Computed values

[HSE06 hybrid DFT] ordered Ga₀.₅Al₀.₅Sb (P4̄m2), point defect Clᵢ, an ordered alloy: Cl–Al nearest-neighbour bond length for charge +1 = 2.23 Å, Cl–Al nearest-neighbour bond length for charge -1 = 2.40 Å